DFT results

[r²SCAN with HSE06 band edges] HfSi/ZnS (110) Schottky junction (remark: this method failed a lab check: a barrier's change between two contacts on one III–V crystal; this method failed a lab check: a barrier's change between two nitrides or other such compounds on Si or Ge): barrier height ΦBn = 0.241 eV, barrier height ΦBp = 3.12 eV
[r²SCAN+rVV10 with HSE06 band edges] Im-3m Fe(110) on I41/amd YVO4(100) (remark: this method failed a lab check: a barrier's change between two metals on one substrate): barrier height ΦBn = 0.632 eV, barrier height ΦBp = 3.82 eV
[r²SCAN+rVV10 with HSE06 band edges] In (110) on top of AlGaN2 (100) [wurtzite (11-20)] (remark: this method failed a lab check: a barrier's change between two metals on one substrate): barrier height ΦBn = 1.76 eV, barrier height ΦBp = 2.63 eV
[r²SCAN+rVV10 with HSE06 band edges] Pd (110) on top of Ga2Te5 (101) (remark: this method failed a lab check: a barrier's change between two metals on one substrate): barrier height ΦBn = 0.888 eV, barrier height ΦBp = 0.608 eV
[r²SCAN+rVV10 with HSE06 band edges] IrSi (011) on top of hexagonal CdSe (10-10) (remark: this method failed a lab check: a barrier's change between two metals on one substrate): barrier height ΦBn = 0.386 eV, barrier height ΦBp = 1.07 eV
[r²SCAN+rVV10 with HSE06 band edges] Fm-3m Al(100) on Ia-3 In2O3(110) (remark: this method failed a lab check: a barrier's change between two metals on one substrate): barrier height ΦBn = -0.549 eV, barrier height ΦBp = 3.15 eV
[r²SCAN with HSE06 band edges] ErSi/Si (100) Schottky junction (remark: this method failed a lab check: a barrier's change between two contacts on one III–V crystal; this method failed a lab check: a barrier's change between two nitrides or other such compounds on Si or Ge; 4f levels left out): barrier height ΦBn = 0.427 eV, barrier height ΦBp = 0.692 eV [experimental value: ErSi on Si: Schottky barrier for electrons 0.28 eV (film, to inversion layer on p-type Si), Schottky barrier for holes 0.84 eV (p-type substrate)]
[r²SCAN with HSE06 band edges] TiAl/In2AsP (110) Schottky junction (remark: this method failed a lab check: a barrier's change between two contacts on one III–V crystal; this method failed a lab check: a barrier's change between two nitrides or other such compounds on Si or Ge): barrier height ΦBn = -0.107 eV, barrier height ΦBp = 0.858 eV
[r²SCAN+rVV10 with HSE06 band edges] NbSe2 (0001) on top of In2Ge2O7 (110) (remark: this method failed a lab check: a barrier's change between two metals on one substrate): barrier height ΦBn = 1.28 eV, barrier height ΦBp = 2.60 eV
[r²SCAN+rVV10 with HSE06 band edges] I4/m Nb5Se4(100) on F-43m ZnSe(110) (remark: this method failed a lab check: a barrier's change between two metals on one substrate): barrier height ΦBn = 0.464 eV, barrier height ΦBp = 1.88 eV
[r²SCAN+rVV10 with HSE06 band edges] hexagonal La (0001) on top of CaF2 (111) (remark: this method failed a lab check: a barrier's change between two metals on one substrate): barrier height ΦBn = 1.76 eV, barrier height ΦBp = 7.73 eV
[r²SCAN+rVV10 with HSE06 band edges] Ir (100) on top of KN3 (001) (remark: this method failed a lab check: a barrier's change between two metals on one substrate): barrier height ΦBn = 3.58 eV, barrier height ΦBp = 1.94 eV
[r²SCAN+rVV10 with HSE06 band edges] MnPt (110) on top of InGaSb2 (100) [zincblende (110)] (remark: this method failed a lab check: a barrier's change between two metals on one substrate): barrier height ΦBn = -0.176 eV, barrier height ΦBp = 0.288 eV
[r²SCAN+rVV10 with HSE06 band edges] ScAl3 (100) on top of tetragonal HfO2 (001) (remark: this method failed a lab check: a barrier's change between two metals on one substrate): barrier height ΦBn = 1.40 eV, barrier height ΦBp = 4.91 eV
[r²SCAN+rVV10 with HSE06 band edges] fcc Co (110) on top of cubic SrZrO3 (100), coincidence cell 3 (remark: this method failed a lab check: a barrier's change between two metals on one substrate): barrier height ΦBn = 1.82 eV, barrier height ΦBp = 3.03 eV
[r²SCAN+rVV10 with HSE06 band edges] Ni5Ge3 (100) on top of Ca4As2O (001) (remark: this method failed a lab check: a barrier's change between two metals on one substrate): barrier height ΦBn = 1.09 eV, barrier height ΦBp = 0.767 eV
[r²SCAN+rVV10 with HSE06 band edges] Fd-3m LaRu2(111) on P-4m2 HgCdTe2(001) [zincblende (100)] (remark: this method failed a lab check: a barrier's change between two metals on one substrate): barrier height ΦBn = -0.415 eV, barrier height ΦBp = 0.848 eV
[r²SCAN+rVV10 with HSE06 band edges] NbB2 (0001) on top of SrTa2O6 (100) (remark: this method failed a lab check: a barrier's change between two metals on one substrate): barrier height ΦBn = 0.593 eV, barrier height ΦBp = 4.21 eV
[r²SCAN with HSE06 band edges] Cd/AlGaSb2 (110) Schottky junction (remark: this method failed a lab check: a barrier's change between two contacts on one III–V crystal; this method failed a lab check: a barrier's change between two nitrides or other such compounds on Si or Ge): barrier height ΦBn = 0.651 eV, barrier height ΦBp = 0.197 eV
[r²SCAN+rVV10 with HSE06 band edges] HfN (100) on top of SrSe (100), coincidence cell 2 (remark: this method failed a lab check: a barrier's change between two metals on one substrate): barrier height ΦBn = 0.0666 eV, barrier height ΦBp = 2.87 eV
[r²SCAN+rVV10 with HSE06 band edges] Re (0001) bonded to HfO2 (001) (baddeleyite type): barrier height ΦBn = 1.85 eV
[r²SCAN+rVV10 with HSE06 band edges] Fm-3m TiC(100) on P63cm YInO3(10-10) (remark: this method failed a lab check: a barrier's change between two metals on one substrate): barrier height ΦBn = 0.985 eV, barrier height ΦBp = 2.59 eV
[r²SCAN+rVV10 with HSE06 band edges] Re (10-10) on top of Sr2TiO4 (001) (remark: this method failed a lab check: a barrier's change between two metals on one substrate): barrier height ΦBn = 0.104 eV, barrier height ΦBp = 3.43 eV
[r²SCAN+rVV10 with HSE06 band edges] Ti2O3 (01-12) on top of Gd3NbO7 (010) (remark: this method failed a lab check: a barrier's change between two metals on one substrate; 4f levels left out): barrier height ΦBn = 0.678 eV, barrier height ΦBp = 3.58 eV
[r²SCAN+rVV10 with HSE06 band edges] Cu (001) bonded to berlinite-structured GaPO4 (01−12): barrier height ΦBn = 1.55 eV
[r²SCAN+rVV10 with HSE06 band edges] NbS2/monolayer GaTe contact (remark: this method failed a lab check: a barrier's change between two contacts, against spectra): barrier height ΦBn = 1.76 eV, barrier height ΦBp = 0.362 eV
[r²SCAN+rVV10 with HSE06 band edges] Pt (111) on top of CaCO3 (10-14) (remark: this method failed a lab check: a barrier's change between two metals on one substrate): barrier height ΦBn = 3.92 eV, barrier height ΦBp = 3.21 eV
[r²SCAN+rVV10 with HSE06 band edges] Ta (110) on top of Ca3WO6 (10-1) (remark: this method failed a lab check: a barrier's change between two metals on one substrate): barrier height ΦBn = 0.366 eV, barrier height ΦBp = 4.25 eV
[r²SCAN+rVV10 with HSE06 band edges] Cu3Sn (001) on top of PtP2 (100) (remark: this method failed a lab check: a barrier's change between two metals on one substrate): barrier height ΦBn = 0.882 eV, barrier height ΦBp = 0.875 eV
[r²SCAN+rVV10 with HSE06 band edges] Bi (0001)/monolayer PtTe2 contact (remark: this method failed a lab check: a barrier's change between two contacts, against spectra): barrier height ΦBn = 0.445 eV, barrier height ΦBp = 0.206 eV
[r²SCAN+rVV10 with HSE06 band edges] Pm-3m SrTl(100) on Pnma BaH2(100) (remark: this method failed a lab check: a barrier's change between two metals on one substrate): barrier height ΦBn = 1.28 eV, barrier height ΦBp = 2.61 eV
[r²SCAN+rVV10 with HSE06 band edges] HfTe2 (0001) on top of CaMg2Bi2 (0001) (remark: this method failed a lab check: a barrier's change between two metals on one substrate): barrier height ΦBn = 1.21 eV